BaMgO2 [P4/nmm]
functional: r2SCAN+rVV10
electron effective mass m*: 0.51 m₀